Calculated properties

We ran r2SCAN on W on Ga's site with added H near the interface of amorphous Al2O3 on β-Ga2O3(-201) (β-Ga2O3, d = 0.3 Å from interface 1) (remark: one site in one model; one charge is only metastable; includes a wider rearrangement of the stack; not checked against measurements) and found that its ε(0/-1) above the β-Ga2O3 valence band maximum is 4.21 eV. We ran TASK on the V_O + 2F defect close to the β-Ga2O3(-201)/amorphous SiO2 interface (β-Ga2O3, d = 1.0 Å from interface 1) (remark: one site in one model; the same calculation in HSE06 missed its lab check) and found that its ε(+1/0) above the β-Ga2O3 valence band maximum is 0.02 eV.